{"formula": "Ir", "sg": "Fm3̄m", "case": "Hf substituting for Ir at the (111) coherent twin boundary", "xc": "PBEsol on r2SCAN geometries", "remark": "not checked against measurements; the reference site may not be converged", "E_seg at the site nearest the fault plane, negative for binding [eV]": -0.106, "minimum segregation energy among sites near the fault, negative if attractive [eV]": -0.168}
{"formula": "WO₂Cl₂(ads) on clean Cu(111)", "case": "molecularly adsorbed at 1.14 per nm²", "xc": "r2SCAN+rVV10", "remark": "at best metastable, as a reacted form is lower in r2SCAN+rVV10", "shortest adsorbate–surface O–Cu distance [Å]": 2.08, "largest change in W-O bond length on adsorption [Å]": 0.038, "largest change in W-Cl bond length on adsorption [Å]": 0.004}
{"formula": "As1 Ga1", "case": "H at an interstitial site, q = +1, n_def = 1 × 10²⁰ cm⁻³, no scattering by free carriers", "xc": "HSE06 (partly with r2SCAN force constants) + T-matrix and Boltzmann transport", "remark": "the same calculation in r2SCAN missed its lab check on dopants that give free carriers; the defect's scattering is probably a little low; from a small supercell, whose images affect the defect strongly; rough, as an atom is too loosely held to be harmonic", "lattice thermal conductivity at 300 K with a boundary scattering length of 20 nm [W/(m K)]": 6.16, "lattice thermal conductivity at 300 K with a boundary scattering length of 100 nm [W/(m K)]": 12.2, "lattice thermal conductivity at 300 K with a boundary scattering length of 1000 nm [W/(m K)]": 20.2}
{"formula": "Mn at the Σ7 (21-30)[0001] symmetric tilt grain boundary in hcp Ru", "case": "substituting for Ru, 3.28 solute atoms per nm²", "xc": "LDA + Landauer transport", "remark": "the same calculation in r2SCAN missed its lab check on pure metals' clean boundaries; what a magnetic solute adds depends strongly on the functional; may not be converged", "spin-up RA product [fΩ m²]": 1.43, "spin-down specific resistance [fΩ m²]": 1.43}
{"formula": "β-Si₃N₄", "case": "Ta at an interstitial site", "xc": "hybrid DFT (HSE06)", "remark": "a lower state may be missing; this method missed its lab check", "most positive thermodynamically stable charge state [e]": 3, "lower limit of the stable charge states [e]": -1}
{"formula": "Rh", "case": "substitutional Pt dopant next to the vacancy, lowest-energy state along the hop path", "xc": "DFT (r2SCAN)", "remark": "a rival form or path lies close; the same calculation in PBEsol missed its lab check", "relaxation volume [Å3]": -3.5}
{"formula": "bare Mo(110)", "case": "reaction Ta(NtBu)(NMe2)3 → Ta(NMe2)3* + NtBu* (Ta(NtBu)(NMe2)3 = (tert-butylimido)tris(dimethylamido)tantalum), 1.12 nm² cell", "xc": "optB88-vdW//r2SCAN+rVV10", "remark": "not checked against measurements", "annealed-surface reaction energy, separated reactants to adsorbed products [eV]": -4.41}
{"formula": "hexagonal La₂O₃", "case": "La-site Ti, ground-state configuration in each charge state", "xc": "DFT (r2SCAN)", "remark": "not checked against measurements", "relaxation volume in charge state +2 with the Fermi level at the valence band maximum [Å3]": 1.1, "charge-state +2 relaxation volume, Fermi level pinned to the conduction band edge [Å3]": 1.7}
{"formula": "the transition state in the aqueous oxidation of the Si-B bond of SiH2(OH)-BH3⁻ (a cluster model of boron-doped silicon) by H2O2", "case": "3 further explicit waters, etchant at 1 mol/L, one-step oxidation; at this point: Si-O forms, B-O forms, Si-B breaks, O-O breaks and H transfer", "xc": "B3LYP-D4/C-PCM", "Si–B distance to the leaving group [Å]": 2.094, "unsigned wavenumber of the imaginary mode [cm⁻¹]": 606, "length of the partially formed Si-O bond [Å]": 2.187, "bond angle between the attacking and departing groups [°]": 71}
{"formula": "amorphous Si2N2O with 1.7 NH2, 3.4 OH and 3.4 NH per nm²", "case": "surface O atom (bonded to H and Si; 0.4 Å below the surface's top heavy atom)", "xc": "r2SCAN ΔSCF on r2SCAN+rVV10 geometries", "remark": "its lab check passed, but had no case like this; one small patch, and a learned potential made the glass; the surface is metastable, as it has a lower form", "vacuum-referenced O 1s core-level binding energy calibrated against one experimental peak [eV]": 537.96, "ΔEB(O 1s) relative to the substrate line [eV]": 1.61, "initial-state contribution to the O 1s core-level shift relative to the substrate peak [eV]": 0.43, "final-state relaxation term in BE(O 1s) − BE(substrate O 1s) [eV]": 1.18}
{"formula": "RuCl₂(CO)₂ → RuCl₂(CO) + CO (gas phase)", "xc": "ωB97M-V//ωB97X-D3(BJ)", "remark": "not checked against measurements", "energy required to break the bond at T = 0 K [eV]": 1.39}
{"formula": "Si", "case": "substitutional C dopant next to N at an interstitial site, charge +1, Cs symmetry, atom: the defect's N, with 3 Si as neighbours", "xc": "DFT (r2SCAN)", "Einstein frequency along the stiffest axis (all other atoms fixed) [cm⁻¹]": 770, "second-highest vibrational wavenumber from the single-atom partial Hessian (all other atoms frozen) [cm⁻¹]": 678, "Einstein wavenumber along the softest principal axis (all other atoms fixed) [cm⁻¹]": 287}